{"formula": "Ti5NbC3N3", "sg": "P3m1, No. 156", "case": "Ti_Nb^0 defect, 48-atom supercell, referenced to the pure elements", "xc": "r2SCAN+D3(BJ)", "defect formation energy [eV]": -1.3}
{"formula": "Li2HOCl", "sg": "P4mm, No. 99", "case": "V_Li^0 defect, 40-atom supercell, referenced to the pure elements", "xc": "vdW-DF2", "remark": "doubtful: it includes the strain energy of another functional's geometry", "defect formation energy [eV]": 4.7}
{"formula": "Ti3Co2Pd2As4", "sg": "Pm", "case": "neutral Pd vacancy (10-fold site), 33-atom cell, from the pure elements", "xc": "HSE06", "remark": "doubtful: it includes the strain energy of another functional's geometry", "defect formation energy [eV]": 1.4}
{"formula": "HfTaPd6", "sg": "P6_3/mmc, No. 194", "case": "Pd_Hf^0 defect, 32-atom supercell, referenced to the pure elements", "xc": "PBEsol", "defect formation energy [eV]": 2.6}